Calculated properties

interstitially incorporated N2 molecule in amorphous indium-gallium oxide (In:Ga molar ratio of 2:1), charge 0, as an N2 molecule, with N bonded to In at 2.58 Å, and N bonded to no metal by r2SCAN meta-GGA (remark: a learned potential made the glass) -> N-N bond length 1.095 Å, highest harmonic wavenumber of the defect's atoms, with the host held 2373 cm-1, mean Bader charge of that N -0.04 e
interstitially incorporated N2 molecule in amorphous indium-gallium oxide (In:Ga molar ratio of 1:2), charge 0, as an N2 molecule, with N bonded to In at 2.62 Å, and N bonded to no metal by r2SCAN meta-GGA (remark: a learned potential made the glass) -> N-N bond length 1.101 Å, highest harmonic wavenumber of the defect's atoms, with the host held 2305 cm-1, mean Bader charge of that N -0.07 e
an interstitial N2 molecule in amorphous In-Zn oxide (In:Zn = 2:1), charge 0, as an N2 molecule, with N bonded to Zn at 2.14 Å, and N bonded to Zn at 2.24 Å by r2SCAN meta-GGA (remark: a learned potential made the glass) -> N-N bond length 1.100 Å, highest harmonic wavenumber of the defect's atoms, with the host held 2306 cm-1, mean Bader charge of that N -0.08 e
molecular N2 at an interstitial site in a-InGaZnO4 generated with a cooling rate of 270 K/ps, charge: 0, species: N2 molecule, metal–N bonds: none by r2SCAN meta-GGA (remark: a learned potential made the glass) -> N-N bond length 1.093 Å, highest harmonic wavenumber of the defect's atoms, with the host held 2404 cm-1, mean Bader charge of that N -0.02 e
molecular N2 trapped interstitially in an amorphous In/Ga/Zn oxide, In:Ga:Zn = 2:1:1, charge: 0, species: N2 molecule, metal–N bonds: none by r2SCAN meta-GGA (remark: a learned potential made the glass) -> N-N bond length 1.096 Å, highest harmonic wavenumber of the defect's atoms, with the host held 2365 cm-1, mean Bader charge of that N -0.04 e
molecular N2 trapped interstitially in an amorphous In/Ga/Zn oxide, In:Ga:Zn = 3:1:1, charge 0, as an N2 molecule, with N bonded to no metal, and N bonded to In at 2.59 Å by r2SCAN meta-GGA (remark: a learned potential made the glass) -> N-N bond length 1.098 Å, highest harmonic wavenumber of the defect's atoms, with the host held 2337 cm-1, mean Bader charge of that N -0.07 e
interstitially incorporated N2 molecule in amorphous indium-zinc oxide (In:Zn molar ratio of 1:2), charge 0, as an N2 molecule, with N bonded to no metal, and N bonded to In at 2.45 Å by r2SCAN meta-GGA (remark: a learned potential made the glass) -> N-N bond length 1.098 Å, highest harmonic wavenumber of the defect's atoms, with the host held 2338 cm-1, mean Bader charge of that N -0.07 e
molecular N2 trapped interstitially in an amorphous In/Ga/Zn oxide, In:Ga:Zn = 1:1:2, charge 0, as an N2 molecule, with N bonded to no metal, and N bonded to In at 2.57 Å by r2SCAN meta-GGA (remark: a learned potential made the glass) -> N-N bond length 1.093 Å, highest harmonic wavenumber of the defect's atoms, with the host held 2389 cm-1, mean Bader charge of that N -0.04 e
an interstitial N2 molecule in amorphous Ga-Zn oxide (Ga:Zn = 2:1), charge 0, as an N2 molecule, with N bonded to no metal, and N bonded to no metal by r2SCAN meta-GGA (remark: a learned potential made the glass) -> N-N bond length 1.093 Å, highest harmonic wavenumber of the defect's atoms, with the host held 2415 cm-1, mean Bader charge of that N -0.02 e
interstitially incorporated N2 molecule in amorphous indium-zinc oxide (In:Zn molar ratio of 1:1), charge 0, as an N2 molecule, with N bonded to Zn at 2.36 Å, and N bonded to Zn at 2.37 Å by r2SCAN meta-GGA (remark: a learned potential made the glass) -> N-N bond length 1.098 Å, highest harmonic wavenumber of the defect's atoms, with the host held 2330 cm-1, mean Bader charge of that N -0.08 e
interstitially incorporated N2 molecule in amorphous gallium-zinc oxide (Ga:Zn molar ratio of 1:1), charge: 0, species: N2 molecule, metal–N bonds: none by r2SCAN meta-GGA (remark: a learned potential made the glass) -> N-N bond length 1.094 Å, highest harmonic wavenumber of the defect's atoms, with the host held 2393 cm-1, mean Bader charge of that N -0.03 e
an interstitial N2 molecule in amorphous In-Ga-Zn oxide (In:Ga:Zn = 3:2:1), charge 0, as an N2 molecule, with N bonded to no metal, and N bonded to In at 2.49 Å by r2SCAN meta-GGA (remark: a learned potential made the glass) -> N-N bond length 1.100 Å, highest harmonic wavenumber of the defect's atoms, with the host held 2317 cm-1, mean Bader charge of that N -0.07 e